DFT results

When an O atom (bonded to 2 In, 1 Ga and 1 Zn; 3.14 Å from the defect) at an O vacancy (charge +2; the missing O was bonded to 3 In; nearest metals In at 1.9 Å, In at 2.3 Å, In at 2.3 Å, Ga at 3.0 Å and Ga at 3.5 Å) in a-InGaZnO4 (cooling rate 3 K/ps) is calculated with LAK on r²SCAN geometries (remark: such values missed their lab check; a learned potential made the glass), the ¹⁷O quadrupole coupling constant (C_Q) is 1.89 MHz.